We ran r2SCAN+SOC on Zr2AuC in R-3m and found that its density of states within about 0.2 eV of the Fermi level is 0.691 states/eV per atom and its mean Fermi velocity is 3.289 10⁵ m/s.
When Sc5InN6 in Pmmm is calculated with PET-OMAD-S (machine-learned potential), the bulk modulus is 196 GPa.
When SrZn2F6 in P-31m (-1% strain applied along the [1-100] axis) is calculated with r2SCAN, the lowest optical phonon at the zone centre (negative if imaginary) is 92.44 cm⁻¹, the mean electronic relative permittivity is 2.183 and the long-wavelength refractive index (mean over directions) is 1.477.
We ran DD-RSH-CAM on CaO4Br2 in Ccce (on the lattice of SrO4Br2) and found that its calculated band gap is 5.7 eV.
We ran HSE06 on Ni4MgSb in C2/m (same cell size and shape as Ni4ZnSb) and found that its density of states within about 0.2 eV of the Fermi level is 0.382 states/eV per atom.
We ran rev-vdW-DF2 on FrIrF6 in R-3 and found that its density of states within about 0.2 eV of the Fermi level is 0.950 states/eV per atom, its spin polarisation near the Fermi level is -100 % and its largest spin moment on one atom is 1.237 μB.
When Ti2Sn in P63/mmc is calculated with MS2, the density of states within about 0.2 eV of the Fermi level is 0.520 states/eV per atom.
We ran HSE12 on Pb3Si5 in I-42m and found that its lowest optical phonon at the zone centre (negative if imaginary) is 55.98 cm⁻¹.
When Ta3Mn3Ir3Al2Tl in Imm2 (-1.5% isotropic strain within the (001) plane) is calculated with HISS, the calculated band gap is 1.3 eV.
When Ga7P5As2 in R3m is calculated with SCAN+rVV10, the electron effective mass is 0.20 m_e.
We ran PBEsol on Sr2Mg2Ag4AlIn3 in Cm and found that its volume is 24 Å³/atom.
We ran HSE06 on Ba3Au2Cd2As4 in P-3m1 (on the lattice of Ba3Au2Zn2As4) (remark: without LO-TO splitting) and found that its highest zone-center phonon is 178 cm-1.
We ran PBEsol on La2SSe2 in Immm and found that its elastic Debye temperature is 176.3 K.
We ran HSE06 on CdGaSbSe in R3m and found that its volume is 29 Å³/atom.
We ran AM05 on HfMo2Si6 in C222 and found that its formation energy is -0.6 eV/atom.
When BaSc2AgZn in I4mm is calculated with HSE06, the bulk modulus is 38 GPa.
When NiCd2Zn3O6 in R3 is calculated with PBEsol, the lowest optical phonon at the zone centre (negative if imaginary) is 63.29 cm⁻¹.
We ran SevenNet-0 (machine-learned potential) on TiNbV4 in F-43m and found that its bulk modulus is 175 GPa.
When Ca2Ga3Si in Cm is calculated with PET-OMAD-S (machine-learned potential), the formation energy is -0.5 eV/atom.
When SrCaN2H in P-1 is calculated with rVV10, the calculated band gap is 0.0 eV.
We ran PBEsol on La4P3Sb in Cmmm (on the lattice of Y4P3Sb) and found that its mean distance to the nearest neighbour is 2.826 Å and its mean distance from the La site to its 6 nearest neighbours is 2.868 Å.
We ran r2SCAN on Mg6Pd2Cu in P-3m1 and found that its density of states within about 0.2 eV of the Fermi level is 0.344 states/eV per atom.
When In2GaAs3 in Cmc21 is calculated with r2SCAN, the lowest optical phonon at the zone centre (negative if imaginary) is 40.87 cm⁻¹, the mean lattice thermal conductivity at 300 K is 13.95 W/(m K) and the mean lattice thermal conductivity at 300 K with a single isotope of each element is 13.99 W/(m K).
We ran HSE06 on Cs2TlCl3 in Immm (-1.5% biaxial strain in the (001) plane) and found that its calculated band gap is 5.0 eV.
When Y3C in Immm is calculated with HSE06, the lowest optical phonon at the zone centre (negative if imaginary) is 121.9 cm⁻¹.
We ran HSE06 on CaCdSi in Cmcm and found that its calculated band gap is 0.0 eV.
We ran r2SCAN on CaTiNi2 in P4/mmm and found that its formation energy is -0.2 eV/atom.
We ran SCAN+rVV10 on HfZrCoNi in Amm2 (-2% biaxial strain in the (001) plane) and found that its density of states within about 0.2 eV of the Fermi level is 0.739 states/eV per atom and its mean Fermi velocity is 3.054 10⁵ m/s.
When HfZrMoAu in F-43m is calculated with HSE06, the elastic constant C44 is 66.79 GPa, the Poisson's ratio (Hill average) is 0.338, the longitudinal speed of sound in a polycrystal is 4.404 km/s, the transverse speed of sound in a polycrystal is 2.177 km/s and the elastic Debye temperature is 273.8 K.
We ran LDA on ScTaN2 in P63/mmc and found that its formation energy is -2.1 eV/atom.
When LuTaO4 in C2/m is calculated with HSE06+BSE (remark: doubtful), the binding energy of the lowest direct exciton is 0.782 eV, the energy of the lowest bright exciton is 5.069 eV and the refractive index at 589 nm with excitons is 2.049.
When Ti6Al2C in Fm-3m is calculated with LDA, the magnetic moment is 0.0 μB/atom.